First-principles data

LDA gives orthorhombic SiS2 (space group Ibam) (+3% uniaxial strain along [100], other dimensions held) (remark: doubtful: it relaxed to a cell whose proportions differ from the given one's by over 8%) a total energy per atom referenced to zero strain of 1.024 meV per atom and a uniaxial stress (tension positive) of 0.462 GPa. PBEsol gives hexagonal La2O3 (space group P-3m1) (+2% uniaxial strain along [1-100], other dimensions held) a total energy per atom referenced to zero strain of 4.079 meV per atom and a uniaxial stress (tension positive) of 4.083 GPa. r²SCAN predicts that SrNbOsGa (space group F-43m) has a harmonic mean of the directional hole effective masses of 0.466 m_e. MACE-MPA-0 (machine-learned potential) predicts that Ag2PtPd (space group P4/mmm) has a bulk modulus K of 122 GPa.